formula; symmetry; functional; volume [Å^3/atom]
Zr2WO7; #12; r2SCAN+rVV10; 14.4
CsKAg4Te2Se; #12; r2SCAN+rVV10; 28.6